DFT results

With PET-MAD-S 1.6+D3(BJ) (machine-learned potential), we obtain for Fr2Li3IBr4 [Cm] a bulk modulus of 17 GPa. With SevenNet-0 (machine-learned potential), we obtain for Zn3In2Te2 [R-3m] (remark: doubtful: it relaxed to a cell whose proportions differ from the given one's by over 8%) a bulk modulus of 28 GPa. Calculations on ZrPt6Si4 [P-6m2] with MACE-MPA-0 (machine-learned potential) yield a bulk modulus of 193 GPa. With PET-OMAD-S (machine-learned potential), we obtain for rhombohedral TiOs [R-3m, #166] a bulk modulus of 234 GPa.